Computed values

Compound  Space group  Theory  Net moment [μB per atom]
YPd2Bi  Fm-3m  r²SCAN  0.00